compound & system & theory & remark & change in adsorption energy from the clean surface (positive if weaker) [eV] \\
\hline
N2H4 adsorbed on the Mo(321) surface with 2.4 preadsorbed Cp ligands per nm² & in-plane cell area 1.67 nm² & RPBE//rev-vdW-DF2 & the same calculation in rev-vdW-DF2 missed its lab check on clean surfaces; the layer has a lower arrangement that the search missed; the clean surface's cell may differ in width & 0.63 \\
NH3 on the cymene-covered Ru(10-15) surface (0.6 cymene nm⁻²) & 1.69 nm² cell, cymene: p-cymene & RPBE//rev-vdW-DF2 & the same calculation in rev-vdW-DF2 missed its lab check on clean surfaces; the search may have missed a lower arrangement of the layer; the clean surface's cell may differ in width & 0.13 \\